According to DFT (r2SCAN), ZnPdRuCa₂ (Imm2) has a volume of 21 Å³/atom.